DFT results

## a shorted capacitor of polar (Pca21) HfO2 (001) between Mo(110) electrodes, 8 cation planes thick, bcc Mo strained to fit the film, abrupt single-domain model, polarization counted from cubic fluorite, with 1 O added for each outermost cation at its top interface, polarized away from the top interface, at the interface that the polarization points toward
r2SCAN+rVV10 results
remark: not checked against measurements
areal density of contacts from the film's O to the electrode's Mo: 8.9 per nm²
shortest length of contacts from the film's O to the electrode's Mo: 2.06 Å
mean length of contacts from the film's O to the electrode's Mo: 2.13 Å
areal density of contacts from the film's Hf to the electrode's Mo: 28.0 per nm²
shortest length of contacts from the film's Hf to the electrode's Mo: 2.83 Å
mean length of contacts from the film's Hf to the electrode's Mo: 3.24 Å